We ran RPBE//rev-vdW-DF2 on Ni(NO)* dissociation to Ni* + NO* over Al/Ni-terminated NiAl(110) (remark: this method puts whole depositions too far uphill) and found that its ΔE of reaction with adsorbates at infinite separation is 0.96 eV.
When hydrogen transfer from adsorbed CH₃NH₂ to the N-terminated ε-TaN(101̄1) surface to form adsorbed CH₃NH is calculated with optB88-vdW//rev-vdW-DF2 (remark: not checked against measurements), the ΔE of reaction with adsorbates at infinite separation is -1.16 eV.
When hydrogenation of the surface acac ligand to Hacac* by CH₃OH*, leaving CH₃O*, on Ru(101̄5) (Hacac: acetylacetone (enol), acac: acetylacetonate) is calculated with rev-vdW-DF2 (remark: not checked against measurements), the ΔE of reaction with adsorbates at infinite separation is -0.21 eV.
We ran r2SCAN+rVV10//rev-vdW-DF2 on dissociation of adsorbed SiFI₂ into SiFI* and I* on Si-terminated TaSi₂(101̄2) (remark: not checked against measurements; the surface itself rearranges) and found that its ΔE of reaction with adsorbates at infinite separation is -0.42 eV.
When the reaction MoCl5 → MoCl4* + Cl* at a full inhibitor layer of butylsilane (bound by SiH3(nBu) + H* → SiC4H11* + H2; 2.7 per nm²) on a-Al₂O₃ with a surface OH coverage of 7.2 per nm² (1.11 nm² cell) is calculated with r2SCAN+rVV10 (remark: not checked against measurements; one patch of a glass that a learned potential made; the slab has a lower form), the ΔE_rxn (separated reactants → adsorbed products) is -0.65 eV.
We ran optB88-vdW//rev-vdW-DF2 on NH₃(ad) → NH₂(ad) + H(ad) on Cp/Rh(111) (Cp precoverage 1.3 × 10¹⁴ cm⁻²) (1.57 nm² cell) (remark: not checked against measurements) and found that its ΔE of reaction with adsorbates at infinite separation is 0.11 eV.
When the reaction B-O + HF → B-F + H-O of one molecule with one B-O bond in borosilicate glass with four B to 15 Si (modelled as Si30B8O72) (at one 1.38 Å bond picked for a low product, with the attacked B bonded to 3 O, and the leaving O to 2 B at an angle of 130° to the bond) is calculated with PBE0-D3(BJ) on r2SCAN+rVV10 geometries (remark: the same calculation in r2SCAN+rVV10 missed its lab check on reaction energies; the glass is a bond-switching model), the ΔrE relative to the infinitely separated molecule and glass, negative if exoergic is -0.92 eV.
When SiHBr₂(ads) → SiBr₂(ads) + H(ads) on Si-terminated tetragonal MoSi₂(112) is calculated with rev-vdW-DF2 (remark: not checked against measurements), the ΔE of reaction with adsorbates at infinite separation is -0.29 eV.
When the reaction OH* + AcOH → OAc* + H2O (AcOH = acetic acid) on hydroxylated m-ZrO₂(1̄11) with 4.5 bridging OH/nm² (1.33 nm² cell) is calculated with optB88-vdW//r2SCAN+rVV10 (remark: not checked against measurements; the product isn't quite the equation's), the ΔE_rxn (separated reactants → adsorbed products) is -1.59 eV and the energy of the separated products relative to the separated reactants is -1.07 eV.
We ran optB88-vdW//rev-vdW-DF2 on the reaction cyclo[C(CH2CH3)CH2CH2CHCH]* → EtCpH* + H* on Ni-terminated δ-Ni2Si(100) (axes b < a < c) (EtCpH: 1-ethylcyclopentadiene) (remark: not checked against measurements) and found that its ΔE of reaction with adsorbates at infinite separation is -0.21 eV.
When the reaction Ru(tmm)(CO)3 → Ru(tmm)(CO)2* + CO (Ru(tmm)(CO)3 = tricarbonyl(trimethylenemethane)ruthenium) at a full inhibitor layer of HCOOH (bound by HCOOH + NH2* → CHO2* + NH3; 4.3 per nm²), less one molecule per cell, on amorphous Si₃N₄ surface with 4.3 NH₂ nm⁻² and 4.3 NH nm⁻² (1.16 nm² cell) is calculated with rev-vdW-DF2//r2SCAN+rVV10 (remark: not checked against measurements; its edge-sharing tetrahedra may be unusually reactive; one patch of a glass that a learned potential made; the separated products may be too high; the slab has a lower form), the energy of the separated products relative to the separated reactants is 0.98 eV.
When the reaction NH3* + I* → NH2* + HI* on Ir(111) is calculated with rev-vdW-DF2 (remark: not checked against measurements), the ΔE of reaction with adsorbates at infinite separation is 2.09 eV.
When dissociation of adsorbed AlHCl₂ into AlCl₂* and H* on Al-terminated RuAl(100) is calculated with r2SCAN+rVV10//rev-vdW-DF2 (remark: this method puts whole depositions too far uphill), the ΔE of reaction with adsorbates at infinite separation is 1.12 eV.
We ran RPBE//rev-vdW-DF2 on the reaction MoHCp(CO)3* → MoCp(CO)3* + H* on Mo(110) (remark: this method puts whole depositions too far uphill) and found that its ΔE of reaction with adsorbates at infinite separation is -1.14 eV.
When the reaction Si2H6* → 2 SiH3* on Si-terminated C49-TiSi2(021) (axes a < c < b) is calculated with rev-vdW-DF2 (remark: not checked against measurements), the ΔE of reaction with adsorbates at infinite separation is -1.65 eV.
We ran RPBE//rev-vdW-DF2 on Mo(NH)Cl(ad) → MoNCl(ad) + H(ad) on β-Mo₂N(001) (Mo/N-terminated) (remark: this method puts whole depositions too far uphill) and found that its ΔE of reaction with adsorbates at infinite separation is 0.03 eV.
When the reaction Hf(NMe2)4 → C8H23HfN4* + H* (by C-H scission, on the surface's metal atoms; Hf(NMe2)4 = tetrakis(dimethylamido)hafnium) at a full inhibitor layer of 3-hexyne (bound by hexyne → C6H9* + ½ H2; 2.8 per nm²) on pristine (100) surface of TiN (1.78 nm² cell) is calculated with rev-vdW-DF2//r2SCAN+rVV10 (remark: not checked against measurements; a product has no bond to the surface, and might desorb; its electronic state is in doubt), the ΔE_rxn (separated reactants → adsorbed products) is 1.12 eV.
We ran HSE06-D3(BJ)//r2SCAN+rVV10 on the etch step (*O)2(*S)SiF + CH3F(g) → (*O)(*S)SiF2 + *OCH3 (CH3F breaking the Si-O back bond; S in place of one of the site's O neighbours) on hydroxylated α-cristobalite SiO₂(101) surface with a single-silanol density of 4.9 OH/nm² (1.63 nm² cell) (remark: not checked against measurements) and found that its ΔE_rxn (separated reactants → product) is 0.47 eV.
We ran optB88-vdW//r2SCAN+rVV10 on the reaction O-[C4H12NSi]* + Hf(OtBu)4 → O-Hf(OtBu)3* + [C4H12NSi]OtBu (Hf(OtBu)4 = tetrakis(tert-butoxo)hafnium) at a full inhibitor layer of bis(dimethylamino)dimethylsilane (bound by SiMe2(NMe2)2 + H* → SiC4H12N* + C2H7N; 1.7 per nm²), less one molecule per cell, on a-HfO₂ with a surface OH coverage of 6.7 per nm² (1.19 nm² cell) (remark: not checked against measurements; one patch of a glass that a learned potential made) and found that its ΔE_rxn (separated reactants → adsorbed products) is -0.96 eV and its energy of the separated products relative to the separated reactants is -0.08 eV.
We ran rev-vdW-DF2 on the reaction SiI3* → SiI2* + I* on Si-terminated CoSi2(111) (remark: not checked against measurements) and found that its ΔE of reaction with adsorbates at infinite separation is -0.42 eV.
We ran HSE06-D3(BJ)//r2SCAN+rVV10 on the reaction MoCl5 → MoCl4* + Cl* at a full inhibitor layer of aniline (bound by aniline + OH* → C6H6N* + H2O; 3.6 per nm²) on wurtzite CoO(0001) with 5.7 bridging OH per nm² (a model of cobalt's native oxide) (1.40 nm² cell) (remark: not checked against measurements; other bonds change too) and found that its ΔE_rxn (separated reactants → adsorbed products) is -3.18 eV.
We ran RPBE//rev-vdW-DF2 on the decomposition CH₂CH* → C₂H₂* + H* over Si-terminated IrSi(011), indexed with b < a < c (remark: not checked against measurements) and found that its ΔE of reaction with adsorbates at infinite separation is 0.33 eV.
We ran optB88-vdW//r2SCAN+rVV10 on the reaction MoO2Cl2 → MoO2Cl* + Cl* at a full inhibitor layer of (dimethylamino)trimethylsilane (bound by SiMe3(NMe2) + H* → SiC3H9* + C2H7N; 3.4 per nm²), less one molecule per cell, on a-InGaZnO₄ with a surface OH coverage of 6.9 per nm² (1.16 nm² cell) (remark: not checked against measurements; one patch of a glass that a learned potential made; the slab has a lower form) and found that its ΔE_rxn (separated reactants → adsorbed products) is -1.72 eV.
We ran rev-vdW-DF2//r2SCAN+rVV10 on the reaction Hf(NMe2)4 → Hf(NMe2)3* + NMe2* (Hf(NMe2)4 = tetrakis(dimethylamido)hafnium) on W(110) with a (2×1) array of threefold-coordinated O adatoms at a coverage of 0.5 ML (1.13 nm² cell) (remark: not checked against measurements) and found that its ΔE_rxn (separated reactants → adsorbed products) is -2.67 eV.